crystal  symmetry  method  ρ_calc [g/cm^3]  formation energy with respect to competing phases [meV per atom]
YTeBr  P2₁/m, No. 11  r2SCAN+D4  4.59  48